First-principles data

[r²SCAN+rVV10] a-HfAl2O5, reaction Al-O + NH3 → Al-NH2 + H-O of one molecule with one Al-O bond, at one 1.83 Å bond picked for a low transition state and for a low product, with the attacked Al bonded to 4 O, and the leaving O to 2 Al and 1 Hf at angles of 109° and 132° to the bond, with the molecule beside it, before it reacts (remark: a learned potential made the glass; other bonds change too): Al(attacked)–O(leaving) distance = 1.85 Å, d(Al–N) between the attacked atom and the N from the molecule = 3.01 Å, distance between the N of the molecule and the transferred H = 1.02 Å, interatomic distance between the departing O and the migrating H = 2.74 Å
[r²SCAN+rVV10] a-Al2O3, reaction Al-O + NH3 → Al-NH2 + H-O of one molecule with one Al-O bond, product of attack at the Al of one AlO5 unit, on a typical 1.82 Å bond whose leaving O was shared by 3 Al at 118° and 132° to it (remark: a learned potential made the glass; other bonds change too; the attacked bond doesn't fully break): Al(attacked)–O(leaving) distance = 1.86 Å, d(Al–N) between the attacked atom and the N from the molecule = 1.91 Å, distance between the N of the molecule and the transferred H = 2.55 Å, interatomic distance between the departing O and the migrating H = 0.98 Å